DFT results

Fr2AgScBr6 (space group Fm-3m)
functional: HSE06
computed smallest valence-to-conduction band separation at the same k-point: 4.31 eV
computed fundamental gap including spin–orbit effects: 3.98 eV
computed lowest direct energy gap with spin–orbit effects: 4.17 eV

AcH2F6 (space group C2/m)
functional: HSE06
computed smallest valence-to-conduction band separation at the same k-point: 4.12 eV
computed fundamental gap including spin–orbit effects: 3.98 eV